Simulation summary

Q: What does DD-PBE0 on HSE06 geometries give for interstitial Os in Si-I (charge -1, spin 1/2, about D2d symmetry, nucleus: Si with 4 Si at 2.35 to 2.36 Å, 4.48 Å from the atom with the most spin, mean of 4 alike)?
A: The Voronoi spin population of the atom is 0.002 electrons.